Crystal & Symmetry & System & measured & Theory & Result \\
\hline
LiAsWO6 & Imma & - & - & HSE06@PBE & computed bandgap 4.2 eV \\
rhombohedral In$_2$O$_3$ & R$\bar{3}$, #148 & shear strain of +1.8% between the [0001] and [11$\bar{2}$0] directions & unstrained In2O3 (cubic, Ia-3): band gap = 2.8 eV & HSE06@PBE & computed bandgap 2.6 eV \\
rhombohedral AgInTe$_2$ & R3m, #160 & - & - & PET-MAD-S 1.6 (machine-learned potential) & polycrystalline shear modulus in the Voigt-Reuss-Hill approximation 8.97 GPa; Hill-averaged Young's modulus 24.91 GPa; elastic modulus C$_{11}$ 59.49 GPa; elastic modulus C$_{12}$ 35.06 GPa; elastic modulus C$_{13}$ 23.73 GPa; elastic modulus C$_{33}$ 52.45 GPa \\
cubic MnSe & Fm$\bar{3}$m, #225 & pressurized to 3 GPa & MnSe (cubic, Fm-3m) at ambient pressure: Debye temperature = 360 K & SevenNet-0 (machine-learned potential) & polycrystalline longitudinal elastic wave velocity v$_l$ 4.760 km/s; transverse sound velocity v$_t$ of the polycrystalline aggregate 2.684 km/s; θ$_D$^el 331.9 K \\